{"compound": "BeSb2", "space_group": "C2/c", "system": "Te substituting for Sb (site 2 of 5), 1 in 32", "method": "r2SCAN+D3(BJ)-ATM", "substitution energy E_sub [eV]": 0.30}
{"compound": "CoGa2", "space_group": "P2_1/m", "system": "Al atom occupying a Ga lattice site (AlGa) (11-fold site), 1 out of 24", "method": "DFT-PBEsol", "substitution energy E_sub [eV]": -0.31}
{"compound": "IrGe4", "space_group": "P3_121", "system": "As atom occupying a Ge lattice site (AsGe) (site 2 of 3), 1 out of 24", "method": "DFT-PBEsol", "substitution energy E_sub [eV]": -0.12}
{"compound": "distrontium cuprate (Sr2CuO3)", "space_group": "Immm", "system": "vanadium atom occupying a Sr lattice site, 1 out of 10", "method": "DFT-PBEsol", "remark": "doubtful: the cells may be in different spin or electronic states, so their differences needn't come from the stated change", "substitution energy E_sub [eV]": 1.17}
{"compound": "Sr3CoZnO6", "space_group": "R-3c", "system": "In atom occupying a Zn lattice site (InZn), 1 out of 4", "method": "DFT-r2SCAN", "substitution energy E_sub [eV]": -1.30}
{"compound": "cubic BAs", "space_group": "F-43m", "system": "Au substituting for B, 1 in 27", "method": "WC", "remark": "doubtful: it includes the strain energy of another functional's geometry", "substitution energy E_sub [eV]": 3.21}
{"compound": "MoRu2Ni2", "space_group": "I4mm", "system": "W atom occupying a Mo lattice site (WMo), 1 out of 5", "method": "DFT-HSE06", "substitution energy E_sub [eV]": 0.09}
{"compound": "V2Mo2Ge3Si5", "space_group": "Amm2", "system": "Fe atom occupying a vanadium lattice site (Fe_V) (next to 3 Ge and 7 Si), 1 out of 6", "method": "DFT (LDA)", "remark": "doubtful: it includes the strain energy of another functional's geometry", "substitution energy E_sub [eV]": 0.82}
{"compound": "ZrMo2VS8", "space_group": "Imm2", "system": "In atom occupying a Mo lattice site (In_Mo), 1 out of 4", "method": "DFT-PBEsol", "remark": "doubtful: it includes the strain energy of another functional's geometry", "substitution energy E_sub [eV]": 4.94}
{"compound": "TiRuP", "space_group": "P31m", "system": "Te atom occupying a P lattice site (TeP) (next to 6 Ru and 3 Ti), 1 out of 9", "method": "DFT-HSE06", "substitution energy E_sub [eV]": 2.82}
{"compound": "tetragonal Nb4N3", "system": "Zn atom occupying a Nb lattice site (ZnNb) (5-fold site), 1 out of 20", "method": "DFT-HSE06", "substitution energy E_sub [eV]": 2.32}
{"compound": "Lu2Ir2O7 pyrochlore", "system": "S atom occupying an O lattice site (SO) (next to 4 Lu), 1 out of 28", "method": "r2SCAN+D3(BJ)", "substitution energy E_sub [eV]": 5.49}
{"compound": "lautite (CuAsS)", "space_group": "Pnma", "system": "Sn atom occupying an As lattice site (SnAs), 1 out of 16", "method": "DFT-HSE06", "substitution energy E_sub [eV]": 0.29}
{"compound": "cesium arsenide (Cs3As)", "space_group": "P6_3cm", "system": "S atom occupying an As lattice site (SAs), 1 out of 6", "method": "DFT-HSE06", "remark": "doubtful: it includes the strain energy of another functional's geometry", "substitution energy E_sub [eV]": -1.22}
{"compound": "Mo4As3P", "space_group": "Pm", "system": "Si substituting for As (site 1 of 3), 1 in 12", "method": "BEEF-vdW", "remark": "doubtful: it includes the strain energy of another functional's geometry", "substitution energy E_sub [eV]": -0.18}
{"compound": "Nb4O5", "space_group": "P42/nmc", "system": "Ru substituting for Nb, 1 in 16", "method": "OFR2", "remark": "doubtful: it includes the strain energy of another functional's geometry", "substitution energy E_sub [eV]": 3.38}
{"compound": "L12 TiIr3", "space_group": "Pm-3m", "system": "Cu atom occupying an Ir lattice site (CuIr), 1 out of 24", "method": "DFT-r2SCAN", "substitution energy E_sub [eV]": 0.83}
{"compound": "Zn8S3Se3Te2", "space_group": "P3m1", "system": "Bi substituting for Te (site 1 of 2), 1 in 6", "method": "DFT-HSE06", "remark": "doubtful: it includes the strain energy of another functional's geometry", "substitution energy E_sub [eV]": 2.13}
{"compound": "Co4Ga3Al", "space_group": "P4/mmm", "system": "Cu atom occupying a Co lattice site (CuCo) (next to 4 Al and 4 Ga), 1 out of 16", "method": "MACE-MPA-0 (machine-learned potential)", "substitution energy E_sub [eV]": 0.71}
{"compound": "Ti6Ga2P", "space_group": "P-62m", "system": "In atom occupying a Ga lattice site (InGa), 1 out of 6", "method": "r2SCAN+SOC", "substitution energy E_sub [eV]": 1.07}
{"compound": "SiO2", "space_group": "P21/c", "system": "Ge substituting for Si (site 3 of 4), 1 in 16", "method": "rev-vdW-DF2", "remark": "doubtful: it includes the strain energy of another functional's geometry", "substitution energy E_sub [eV]": 3.77}
{"compound": "Ti4WRu3", "space_group": "P4/mmm", "system": "Mn atom occupying a Ti lattice site (MnTi) (8-fold site), 1 out of 16", "method": "r2SCAN+rVV10", "substitution energy E_sub [eV]": 1.58}
{"compound": "Al3N2As", "space_group": "P63mc", "system": "Mg substituting for Al (next to 4 N), 1 in 24", "method": "PET-MAD-S 1.6 (machine-learned potential)", "substitution energy E_sub [eV]": -0.47}
{"compound": "Cd2Zn2SSe3", "space_group": "Amm2", "system": "Bi atom occupying a Se lattice site (BiSe) (site 2 of 2), 1 out of 12", "method": "r2SCAN+D3(BJ)", "remark": "doubtful: it includes the strain energy of another functional's geometry", "substitution energy E_sub [eV]": 2.91}